Task: estimate the PBEsol ΔSCF on HSE06 geometries result for an O atom (bonded to 1 H at 0.96 Å and 2 Hf at 2.12 to 2.16 Å; bonded to the added H; 0.2 Å into the monoclinic HfO2 from the interface) at an O vacancy with added 2 H (charge +4; 0.1 Å into the amorphous SiO2 from the interface) in a stack of interface model of monoclinic HfO₂(001) on a-SiO₂ (remark: atoms' shifts narrowly missed their lab check; one small model of the interface; the passivant doesn't stay bonded at the defect).
Answer: core-level O 1s binding-energy shift (relative to the same atom without the defect) 3.68 eV, initial-state part of the O 1s shift (relative to the same atom without the defect) 2.74 eV and final-state (screening) part of the O 1s shift (relative to the same atom without the defect) 0.94 eV

Task: estimate the HSE06 ΔSCF on r2SCAN+rVV10 geometries result for a surface O atom (bonded to H and 2 La, and to Zr of the adsorbate; donating an H bond to O; 0.1 Å below the adsorbate-free surface's top heavy atom) beside the adsorbed product of the step O-H* + O-Zr(C5H5)(NMe2)2* → (O)2Zr(C5H5)(NMe2)* + HNMe2 (earlier: ZrCp(NMe2)3 binds at O-H and loses NMe2 as HNMe2) on hydroxylated hexagonal La₂O₃(0001) (10.0 OH/nm²) (at a coverage of 0.83/nm²) (remark: its lab check passed, but had no case like this; one of several forms of this termination; the surface is metastable, as it has a lower form; the substrate's O line converged slowly; the product may have lower forms; a little less sure, as it converged slowly).
Answer: core-level O 1s binding-energy shift (relative to the substrate's own line) 2.62 eV

Q: What does HSE06 ΔSCF give for an O atom (bonded to 1 Si at 1.64 Å, 1 Hf at 2.21 Å and 1 Zr at 2.21 Å; 4.5 Å from the defect's centre; 0.9 Å into the amorphous Hf0.5Zr0.5O2 from the interface) at an O vacancy (charge 0; 3.1 Å into the amorphous SiO2 from the interface) in a stack of amorphous Hf₀.₅Zr₀.₅O₂/amorphous SiO₂ heterostructure (remark: atoms' shifts narrowly missed their lab check; one small model of the interface)?
A: The core-level O 1s binding-energy shift (relative to the same atom without the defect) is -0.02 eV.

Task: estimate the r2SCAN ΔSCF on HSE06 geometries result for an O atom (bonded to 3 Al at 1.78 to 1.85 Å; 5.7 Å from the defect's centre; 2.4 Å into the amorphous Al2O3 from the interface) at interstitial O (charge -2; 0.3 Å into the amorphous Al2O3 from the interface) in a stack of amorphous Al₂O₃/amorphous InGaZn₄O₇ heterostructure (remark: atoms' shifts narrowly missed their lab check; one small model of the interface; includes a wider rearrangement of the stack; atoms move off their sites).
Answer: core-level O 1s binding-energy shift (relative to the same atom without the defect) -0.38 eV

Task: estimate the HSE06 ΔSCF result for an O atom (bonded to 2 Si at 1.64 to 1.66 Å with an angle of 163°; 3.5 Å from the defect's centre; 1.0 Å into the amorphous SiO2 from the interface at the Si face (0001) of 4H-SiC) at an O vacancy with added F (charge +1; 0.9 Å into the amorphous SiO2 from the interface at the Si face (0001) of 4H-SiC) in a stack of SiO₂/4H-SiC (polar faces) (remark: atoms' shifts narrowly missed their lab check; one small model of the interface).
Answer: core-level O 1s binding-energy shift (relative to the same atom without the defect) 0.47 eV

Q: What does r2SCAN ΔSCF give for the titanium-silicon pair (Ti(Zr)–Si(Zr)) in monoclinic ZrO₂ (charge 0, atom: O with 1 Si at 1.66 Å, 1 Zr at 2.20 Å and 1 Ti at 2.25 Å, 1.7 Å from the defect) (remark: such values missed their lab check)?
A: The core-level O 1s binding-energy shift (relative to the same site in the perfect crystal) is 0.77 eV, the core-level O 1s binding-energy shift (relative to the mean over O's sites in the perfect crystal) is 0.55 eV, the initial-state part of the O 1s shift (relative to the same site in the perfect crystal) is 0.50 eV and the final-state (screening) part of the O 1s shift (relative to the same site in the perfect crystal) is 0.27 eV.

Q: What does HSE06 ΔSCF give for an O atom (bonded to 3 Al at 1.76 to 1.84 Å; 2.4 Å from the defect's centre; 1.0 Å into the amorphous Al2O3 from the interface) at an O vacancy (charge 0; 1.9 Å into the amorphous Al2O3 from the interface) in a stack of β-Ga₂O₃(2̄01) capped with amorphous Al₂O₃ (remark: atoms' shifts narrowly missed their lab check; one small model of the interface; the glass has partly ordered)?
A: The core-level O 1s binding-energy shift (relative to the same atom without the defect) is -0.09 eV.

Q: What does HSE06 ΔSCF give for an O atom (bonded to 3 Al at 1.72 to 1.93 Å; 4.1 Å from the defect's centre; 3.3 Å into the amorphous Al2O3 from the interface) at an O vacancy (charge 0; 2.8 Å into the amorphous Al2O3 from the interface) in a stack of Al₂O₃/As-terminated In₀.₅Ga₀.₅As(001) (remark: atoms' shifts narrowly missed their lab check; one small model of the interface; the alloy is an ordered stand-in)?
A: The core-level O 1s binding-energy shift (relative to the mean line inside the amorphous Al2O3 without the defect) is -0.34 eV.

Q: What does HSE06 ΔSCF on r2SCAN geometries give for an O atom (neighbours Ga at 1.84 Å (which has 4 O), Ga at 1.89 Å (4 O), Ga at 2.15 Å (3 O); 3.27 Å from the defect) at an O vacancy holding one H (charge -1; as H on metal; the missing O was bonded to 1 In and 2 Ga; nearest metals In at 1.7 Å, Ga at 1.9 Å, Ga at 1.9 Å, Ga at 3.2 Å and Ga at 3.6 Å) in amorphous In-Ga-Zn oxide (In:Ga:Zn = 1:4:1) (remark: not checked against measurements; a learned potential made the glass; metals trap two of the electrons, and in HSE06 such forms are almost never as stable as charge +1; without the cell's charged background, about 0.2 eV higher per unit of positive charge)?
A: The core-level O 1s binding-energy shift (relative to its element's mean in the defect-free film) is 0.01 eV.

Q: What does r2SCAN ΔSCF on HSE06 geometries give for an O atom (bonded to 1 H at 0.99 Å, 1 Zn at 1.99 Å and 1 In at 2.02 Å; bonded to the added H; 2.1 Å into the amorphous InGaZnO4 from the interface) at Si on Ga's site with added H (charge +2; 2.6 Å into the amorphous InGaZnO4 from the interface) in a stack of amorphous HfO2 on amorphous InGaZnO4 (remark: atoms' shifts narrowly missed their lab check; one small model of the interface; includes a wider rearrangement of the stack)?
A: The core-level O 1s binding-energy shift (relative to the mean line inside the amorphous InGaZnO4 without the defect) is 0.94 eV.

Q: What does r2SCAN ΔSCF give for an O atom (of a hydroxyl; neighbours Zn at 1.94 Å (which has 4 O), In at 2.06 Å (6 O); H at 0.999 Å; 1.0 Å from the defect) at interstitial H (charge +1; as a hydroxyl; nearest metals Zn at 2.3 Å, Zn at 2.5 Å, In at 2.6 Å, In at 2.9 Å and Zn at 2.9 Å) in indium zinc oxide (amorphous, 1 In per 3 Zn) (remark: a learned potential made the glass; includes a lasting rearrangement of the glass; without the cell's charged background, about 0.2 eV higher per unit of positive charge)?
A: The core-level O 1s binding-energy shift (relative to its element's mean in the defect-free film) is 0.83 eV.

Q: What does HSE06 ΔSCF on r2SCAN+rVV10 geometries give for an O atom (in Cl2MoO2; bonded to Mo) of reacted MoO2Cl2 (turned into Cl2FMoO2 (with F from the slab, on F and Ga)) on GaN(10-10), with one F on each top Ga and one H on each top N (at a coverage of 1.01/nm²) (remark: not checked against measurements; other products may be lower)?
A: The core-level O 1s binding-energy shift (relative to O bonded to Mo in gaseous MoO2Cl2) is -0.69 eV.

Q: What does r2SCAN ΔSCF give for the scandium-magnesium pair (Sc(Hf)–Mg(Hf)) in monoclinic HfO₂ (charge -1, atom: O with 1 O at 1.50 Å, 1 Mg at 2.05 Å and 1 Hf at 2.20 Å, 2.1 Å from the defect) (remark: such values missed their lab check)?
A: The core-level O 1s binding-energy shift (relative to the same site in the perfect crystal) is 1.94 eV, the core-level O 1s binding-energy shift (relative to the mean over O's sites in the perfect crystal) is 1.70 eV, the initial-state part of the O 1s shift (relative to the same site in the perfect crystal) is 1.79 eV and the final-state (screening) part of the O 1s shift (relative to the same site in the perfect crystal) is 0.15 eV.

Q: What does HSE06 ΔSCF give for an O atom (bonded to 1 H at 0.96 Å, 1 Ga at 2.17 Å, 1 Zn at 2.19 Å and 1 In at 2.28 Å; bonded to the added H; 1.0 Å into the amorphous InGaZnO4 from the interface) at an O vacancy with added H and F (charge +2; 0.1 Å into the amorphous Al2O3 from the interface) in a stack of amorphous Al2O3 on amorphous InGaZnO4 (remark: atoms' shifts narrowly missed their lab check; one small model of the interface; includes a wider rearrangement of the stack)?
A: The core-level O 1s binding-energy shift (relative to the same atom without the defect) is 2.45 eV.

Q: What does RPBE ΔSCF on r2SCAN+rVV10 geometries give for an O atom (in Cl3MoO; bonded to Mo) of the adsorbed product of the step MoOCl4 → MoOCl3* + Cl* on clean (111) surface of rhodium (at a coverage of 1.01/nm²) (remark: not checked against measurements; the product may have lower forms)?
A: The core-level O 1s binding-energy shift (relative to O bonded to Mo in gaseous MoOCl4, after adding the adsorbate-free surface's work function) is -4.10 eV.

Task: estimate the HSE06 ΔSCF on r2SCAN geometries result for an O atom (neighbours Ga at 1.85 Å (which has 4 O), Ga at 1.91 Å (5 O), In at 2.10 Å (5 O); 3.71 Å from the defect) at an O vacancy holding one H (charge -1; as H on metal; the missing O was bonded to 1 In and 2 Ga; nearest metals Ga at 1.7 Å, In at 1.8 Å, Ga at 2.2 Å, Ga at 3.2 Å and Ga at 3.3 Å) in indium gallium oxide (amorphous, 1 In per 5 Ga) (remark: not checked against measurements; a learned potential made the glass; metals trap two of the electrons, and in HSE06 such forms are almost never as stable as charge +1; without the cell's charged background, about 0.2 eV higher per unit of positive charge).
Answer: core-level O 1s binding-energy shift (relative to its element's mean in the defect-free film) -0.20 eV